Compound & Symmetry & experiment & Theory & Remark & Energy of formation [eV/atom] \\
\hline
zinc-blende MnN & F-43m & - & RPA@r2SCAN & - & -0.2 \\
Hf2Ge2SeS & P4mm & - & DFT-LDA & - & -1.1 \\
Li4KCsAsP & Pmm2 & - & DFT-LDA & - & -0.6 \\
Ga5Mg & P-62m & - & OFR2 & - & 0.0 \\
Na2LiRbSeS & Imm2 & - & r2SCAN+SOC & - & -1.2 \\
InMgCa & I4/mmm & - & HSE06 hybrid DFT & doubtful: it includes the strain energy of another functional's geometry & -0.3 \\
Ag2CaSe2 & P-3m1 & - & DFT-LDA & - & -0.8 \\
CaSrO2 & I41/amd & - & MS2 & doubtful: it includes the strain energy of another functional's geometry & -2.9 \\
PdScSi & P-6m2 & - & DFT (PBEsol) & - & -1.0 \\
Zn2Ca2SeS3 & C2 & - & BEEF-vdW & - & -1.4 \\
Al2GaPdLa & Imm2 & - & mBEEF & doubtful: it includes the strain energy of another functional's geometry & -0.8 \\
Cu4RuHf & F-43m & - & r2SCAN meta-GGA & - & -0.1 \\
GaIn2Ru6Nb3 & Immm & - & DFT (PBEsol) & - & -0.3 \\
GaInTe5 & Cmc21 & - & rVV10 & - & -0.2 \\
AlCu2 & P-3m1 & AlCu2 (γ): formation enthalpy -68.9 kJ/mol, or -0.238 eV/atom & SevenNet-l3i5 (machine-learned potential) & - & -0.2 \\
MoVNb2C4 & R3m & - & r2SCAN+SOC & doubtful: it includes the strain energy of another functional's geometry & -0.4 \\
IrKCs2Br6 & Fm-3m & - & rev-vdW-DF2 & - & -1.4 \\
InNaGeO4 & I-4 & - & DFT-LDA & doubtful: it includes the strain energy of another functional's geometry & -1.8 \\
Zr2AsP & R3m & - & MACE-MPA-0 (machine-learned potential) & - & -1.3 \\
ThCa2Te2S2 & Cmmm & - & r2SCAN+D3(BJ)-ATM & - & -2.0 \\
AuNaF2 & P21/m & - & DFT (PBEsol) & - & -1.5 \\
Ga3BNAs3 & Pmm2 & - & BLYP & doubtful: it includes the strain energy of another functional's geometry & 0.0 \\
TaNb4C2N3 & P-6m2 & - & r2SCAN+SOC & - & -0.9 \\
BaPtGa & P63/mmc & - & vdW-DF2 & - & -0.9 \\